r2SCAN predicts that CdCuO2 [I-42d] (remark: doubtful) has a c of 9.770 angstrom.
BEEF-vdW predicts that CrRu [Pm-3m] has a volume per atom of 13.4 A^3/atom.
SevenNet-l3i5+D3(BJ) (machine-learned potential) predicts that C₃H₅P₃O₈ [Cmc2₁] has a minimum optical phonon frequency ω_min at the Γ point (imaginary modes negative) of 28.10 cm^-1.
PBEsol predicts that RuAgP [F-43m] has an E_f of 0.05 eV/atom.
PBEsol predicts that CuGa₂Te₄ [C2] has a volume per atom of 28.0 A^3/atom.
r2SCAN predicts that LaGaN₂ [P3₁21] (uniaxial [0001] strain of -1.2%) has a calculated energy band gap of 3.08 eV.
r2SCAN predicts that Ni3AgIn4 [Im-3m] has a volume per atom of 16.3 A^3/atom.
vdW-DF-cx gives C₁₈H₁₀Cl₂N₂O₄ [P2₁/c] (P = 4 GPa) (remark: doubtful: a label or description may not fit the structure that was computed) a calculated energy band gap of 0.00 eV.